{"compound": "orthorhombic LaPS", "space_group": "Pnma, no. 62", "system": "start: r²SCAN", "method": "G0W0 from r2SCAN", "lowest direct r2SCAN+G0W0 bandgap [eV]": 1.43, "difference between the direct and fundamental band gaps (G0W0 from r2SCAN) [eV]": 0.48}
{"compound": "cubic AlAs", "system": "start: r²SCAN", "method": "G0W0 from r2SCAN", "lowest direct r2SCAN+G0W0 bandgap [eV]": 3.25, "difference between the direct and fundamental band gaps (G0W0 from r2SCAN) [eV]": 0.81, "experiment": "smallest direct gap 3.03 eV (zincblende, 300 K, excitonic gap, photoluminescence)"}